First-principles data

Within rev-vdW-DF2, PbTiCSe (space group R3m, no. 160) (+0.75% (0001) biaxial strain) is found to have an a-axis lattice constant of 3.827 Å, a c of 23.50 Å, a crystallographic density D$_{x}$ of 5.784 g/cm^3, an average nearest-neighbor distance of 2.165 Å, a minimum distance from Ti to its nearest neighbors of 1.849 Å and a longest Ti–X distance (X = first-shell neighbor) of 1.849 Å.